First-principles data

ordered Cd₀.₅Zn₀.₅S (space group R3m) was studied in MACE-MPA-0 (machine-learned potential), where its softest optical mode frequency at q = 0 (negative if unstable) equals 32.59 cm^-1.
Within DFT-LDA, Pb2Cd2S3Se (space group R-3m) (+2.4% shear strain between [1-100] and [0001]) is found to have a strain energy of 1.663 meV/atom and a τ of 0.984 GPa.